First-principles data

Q: What does r2SCAN+rVV10 give for the band of the symmetric C-H stretch of CH2 bonded to two C (one mode per cell) at the reacting site after the step Ru(chd)(CO)3 → Ru(chd)(CO)2* + CO (chd = 1,3-cyclohexadiene) on α-cristobalite SiO2(101) with 4.9 single silanols per nm² (1.6 nm² cell) (remark: the product may have lower forms)?
A: The average length of the stretching bonds is 1.098 angstrom and the Cartesian interatomic force constant along the bond is 28.5 eV/Å².

Task: estimate the r2SCAN ΔSCF on r2SCAN+rVV10 geometries result for an O atom (in C4FeO4; bonded to C; one of 2 alike) of the adsorbed product of the step Fe(CO)5 → Fe(CO)4* + CO on hydroxyl-covered monoclinic HfO2(-111) with OH densities of 2.3 nm⁻² (terminal) and 2.3 nm⁻² (bridging) (surface coverage 0.76 nm⁻²) (remark: its lab check passed, but had no case like this; the product may have lower forms).
Answer: O 1s core-level shift excluding final-state screening, relative to the same line of the substrate 2.49 eV

Q: What does ωB97M-V/SMD//B3LYP-D4 with no outer waters give for aqueous-phase [Cu(C9H6NO)(H2O)] (distorted T-shaped, singlet, ligand bound by 1 phenolic O and 1 ring N; ligand, in any protonation state: 8-hydroxyquinolinate)?
A: The orbital energy of the HOMO is -7.432 eV, the LUMO level (possibly a diffuse orbital) is 0.274 eV, the ΔG_solv (implicit solvent) is -87.1 kJ/mol and the total dipole moment is 9.04 D.

Q: What does PBEsol ΔSCF on r2SCAN+rVV10 geometries give for an O atom (in C4O4W; bonded to C; one of 3 alike) of the adsorbed product of the step W(CO)5* → W(CO)4* + CO* (earlier: W(CO)6 dissociates at its bond to CO) on pristine cobalt (0001) substrate (surface coverage 1.19 nm⁻²) (remark: its lab check passed, but had no case like this; the product may have lower forms; a charge-transfer final state, so the main line may lie higher)?
A: The BE(O 1s) relative to the Fermi edge with single-line experimental calibration is 531.98 eV.

Task: estimate the harmonic transition-state theory on optB88-vdW//rev-vdW-DF2 result for the reaction Rh(EtCp)(cod)* → Rh(EtCp)* + cod* on Rh(211) (cod: 1,5-cyclooctadiene) (remark: the same calculation in rev-vdW-DF2 missed its lab check on barriers; the barrier may be far too high, as the path may not begin at the reactant's lowest pose; DFT didn't follow the whole path).
Answer: log10 of the probability of reaction per surface impingement from the gas at 300 °C 0.0

Q: What does rev-vdW-DF2//r2SCAN+rVV10 give for the reaction Co* + 2 Cl* + HNMe2(g) → CoCl(NMe2)(g) + HCl(g) at the added Co atom (originally bonded to 4 Cl) on CoCl2(10-14) slab with one more CoCl2 unit (1.49 nm^2 surface supercell) (remark: r2SCAN+rVV10 missed its lab check on which materials etch; its electronic state is in doubt)?
A: The overall reaction energy per atom removed is 1.98 eV.

Task: estimate the ωB97M-V/C-PCM//B3LYP-D4 result for the oxidation of the Ge–Ge bond in the germanium cluster model Ge(OH)F2–GeH3 by HO2⁻ in aqueous solution (microsolvated by 3 additional H2O, c(etchant) = 1 mol/L, oxidation in multiple steps) (remark: this method missed its lab check; the change with temperature is unreliable; B3LYP-D4 and ωB97M-V disagree, so the saddle may be misplaced; probably too high, as this functional overestimates saddles with a long O-O bond; ωB97M-V's barriers for Ge and SiGe are far above those from measured etch rates).
Answer: log10 of the per-bond transition state theory rate in s⁻¹ at 80 °C in 1 M etchant 0.3

Task: estimate the r²SCAN result for BAs (F-43m) with Mg on 6.25% of the B sites (2.3×10²¹ cm⁻³) (periodic array of neutral dopants, at the undoped r2SCAN lattice, no spin-orbit coupling) (remark: not checked against measurements).
Answer: Fermi-surface spectral weight of the unfolded band 55 %, site-projected band weight on Mg (Fermi surface) 3.4 % and wavefunction weight of the undoped band on the replaced atom at kF 2.8 %

Q: What does harmonic transition-state theory on rev-vdW-DF2 give for Si2H6* → SiH3SiH2* + H* on the Si-terminated NbSi2(10-12) surface with 7.8 CH3/nm² preadsorbed (cell cross-section 1.53 nm^2) (remark: this method missed its lab check on clean surfaces' barriers; the surface itself rearranges; an adsorbed state may be short-lived; it may split as it lands; the layer rearranges into a higher form than its reference, and a lower one may exist; may include a further rebuilding of the surface; only an estimate, as no saddle converged)?
A: The log10(k1/s⁻¹), forward step, T = 200 °C is 9.2, the log10(k1/s⁻¹), forward step, T = 300 °C is 9.4 and the log10(k1/s⁻¹), forward step, T = 400 °C is 9.6.

Q: What does ωB97M-V//PBE0-D3(BJ) give for the gas-phase reaction Ag(hfac)(NCMe) → Ag(hfac) + MeCN (NCMe: acetonitrile, hfac: hexafluoroacetylacetonato) (remark: not checked against measurements)?
A: The free energy change ΔG for the reaction at 500 K, 1 bar is 24 kJ/mol and the free energy change ΔG for the reaction at 700 K, 1 bar is -5 kJ/mol.

Task: estimate the r2SCAN+rVV10 result for the reaction H(g) + CH3* → CH4(g) (abstraction by a radical) at a surface Si atom on otherwise H-covered 4H-SiC(11-20) (a neighbouring C bears H, 1.07 nm² cell) (remark: not checked against measurements).
Answer: reactant adsorption energy (negative if bound) -0.03 eV, energy of reaction from isolated reactants to adsorbed products, before any product desorbs -1.20 eV and energy required to desorb the gaseous product 0.13 eV

Task: estimate the r²SCAN result for the Mn_Ti defect in AlTi2N in P63/mmc, No. 194 (remark: not checked against measurements).
Answer: defect formation energy of dissolved Mn, chemical potentials fixed by bulk Mn and bulk Ti 1.79 eV

Task: estimate the LAK on r2SCAN geometries result for an In atom (bonded to 5 O; 3.88 Å from the defect) at an O vacancy with one H 4.3 Å away (charge +1; as H on metal; the missing O was bonded to 3 Ga and 1 Zn; the metals nearest to the vacant site are Ga at 2.1 Å, Zn at 2.2 Å, Ga at 2.4 Å, Ga at 2.5 Å and Ga at 3.1 Å) in low-density a-InGaZnO4 model with ρ = 5.53 g·cm⁻³ (remark: such values missed their lab check, which had only other elements; a learned potential made the glass; the structure isn't a minimum in HSE06).
Answer: ¹¹⁵In nuclear quadrupole coupling constant (C_Q) 67 MHz

Task: estimate the transition-state theory on HSE06-D3(BJ)//r2SCAN+rVV10 result for the etch step (*N)3Si(NH2) + HCl(g) → (*N)3SiCl + NH3(g) (HCl replacing NH2) on β-Si3N4(10-10) with 4.5 NH2 and 4.5 NH per nm² (1.32 nm² cell) (remark: r2SCAN+rVV10 missed its lab check on barriers; a higher saddle may lie on the way; a lower path may exist; the saddle covers only a later part of the step).
Answer: common logarithm of the rate in s⁻¹ per empty site for crossing the barrier from the gas at 1 Torr and 600 °C 1.8

Task: estimate the HISS result for a Si dangling bond (backed by three N) with added O near the interface of Si3N4 on the polar faces of Al0.25Ga0.75N (1.0 Å into the amorphous Si3N4 from interface 2, the N face, (000-1), of Al0.25Ga0.75N against Si3N4) (remark: one site in one model; a metastable level in HSE06; a lower structure may be missing; the passivant also bonds to other atoms; its rebonding leaves an atom further out short of a bond; the same calculation in HSE06 missed its lab check).
Answer: thermodynamic charge-state transition energy (+1/0) from the valence band top of Al0.25Ga0.75N 3.51 eV

Task: estimate the r2SCAN+rVV10 result for (001)-oriented polar orthorhombic ZrO2 (space group Pca2_1) between short-circuited (0001)-oriented hafnium electrodes (8 cation planes thick, hcp Hf strained to fit the film, abrupt single-domain model, polarization counted from cubic fluorite, at the interface that the polarization points toward) (remark: not checked against measurements; the film reconstructed here).
Answer: out-of-plane separation Δz between the film's outermost cations and the electrode's terminating plane 2.74 angstrom, out-of-plane buckling of the electrode's atomic layer adjacent to the film 0.57 angstrom, area-normalized Bader charge of the adjacent half-electrode 5.09 e/nm², average Bader charge per O atom in the film's outermost O layer -1.41 e and maximum protrusion of film oxygen beyond the film's outermost cations 1.57 angstrom

Q: What does rev-vdW-DF2 give for gaseous OsC8H7O2 in the saturated vapor over solid Os2(C5H4Me)2(CO)4 (molecular crystal, space group P21/c, 2 formula units per primitive cell, hypothetical packing copied from the Ru analogue) (remark: this method missed its lab check on differences between like compounds; melting and decomposition are ignored; this method overstates metal-organics' vapor pressures, on average over tenfold; this functional's sublimation energies depend on the pseudopotentials)?
A: The mole fraction in the saturated vapor at a total pressure of 1 Torr is 1.9e-07.

Task: estimate the optB88-vdW on rev-vdW-DF2 geometries result for an ordered monolayer of the thiol C10H5F17S (R-SH → RS* + H*, R = 1H,1H,2H,2H-perfluorodecyl, H* on a surface anion) on rutile GeO2, clean (110) surface (packing density 3.74 molecules/nm², 2 per supercell) (remark: not checked against measurements; sensitive to the slab's thickness).
Answer: per-molecule reaction energy ΔEr (from the uncoated surface and gaseous reactant, ΔEr < 0 favorable) -2.37 eV

Task: estimate the rev-vdW-DF2 result for the decomposition of surface-bound CH3CH(CH3)OH to surface-bound CH3C(CH3)OH and H on Mo(110) with 5.3 coadsorbed I atoms per nm² (cell cross-section 1.12 nm^2) (remark: the layer rearranges into a higher form than its reference, and a lower one may exist).
Answer: dTS(C-H), breaking bond 1.79 angstrom, TS imaginary mode frequency with a frozen slab (absolute value) 673 1/cm, q_Bader(ads) at the TS -0.38 e and ΔZPE‡ (forward) -0.21 eV

Task: estimate the HSE06 ΔSCF on r2SCAN geometries result for a Ga atom (with a share of the trapped electrons; neighbours O at 1.87, 1.88 and 2.10 Å; nearest metal Zn at 2.62 Å; 1.49 Å from the defect) at an O vacancy (charge 0; the missing O was bonded to 1 Ga and 2 Zn; nearest metals Ga at 1.5 Å, Zn at 1.6 Å, Zn at 1.8 Å, Zn at 2.9 Å and Zn at 3.8 Å) in amorphous Ga-Zn oxide (Ga:Zn = 1:1) (remark: not checked against measurements; a learned potential made the glass).
Answer: XPS chemical shift ΔEb of the Ga 2p level relative to its mean in the defect-free film -0.31 eV

Task: estimate the RPBE//rev-vdW-DF2 result for CH3CH2OH* on CH2CHCHCH2-precovered Ru(0001), 2.0 CH2CHCHCH2 nm⁻² (cell cross-section 1.02 nm^2) (remark: the same calculation in rev-vdW-DF2 missed its lab check on clean surfaces; it binds differently on the clean surface).
Answer: change in adsorption energy relative to the clean surface (positive = weaker binding) 0.25 eV

Q: What does r²SCAN give for C_O-Al_Zr in monoclinic ZrO2 (ground-state structure at each charge state q) (remark: not checked against measurements)?
A: The relaxation volume of the defect with charge +3, electron chemical potential at the VBM is 1.9 Å3, the defect relaxation volume in charge state +3 at EF = E_CBM is 2.2 Å3, the change in formation energy per unit tensile biaxial strain in the (001) plane for charge state +3 with the Fermi level at the valence band maximum is -64 meV/% and the dE^f/dε under [100] uniaxial tension, charge state +3, EF = EV is 14 meV/%.

Q: What does LAK ΔSCF on r2SCAN geometries give for a Ga atom (neighbours O at 1.81, 1.89, 1.89, 1.92 and 2.35 Å; nearest metal Zn at 2.76 Å) in amorphous In-Ga-Zn oxide (In:Ga:Zn = 1:3:2) (defect-free, quenched sample 6) (remark: not checked against measurements; a learned potential made the glass)?
A: The XPS chemical shift ΔEb of the Ga 2p level relative to its mean in the defect-free film is -0.31 eV.

Task: estimate the HSE06 result for a Si vacancy near the interface of Si4O5N2 on Si(001) (3.4 Å into the Si from interface 1, at a site bonded to 4 Si) (remark: one site in one model; one charge is only metastable; a nearby site is lower; a lower state of another sort isn't counted; this method missed its lab check).
Answer: vertical trap level ET − EV(Si) for charge +2 → +1 0.03 eV, ionic relaxation energy in charge state +1 after a vertical transition from charge state +2 0.17 eV and mass-weighted structural difference between the equilibrium geometries in charge states +2 and +1 2.7 amu^½ Å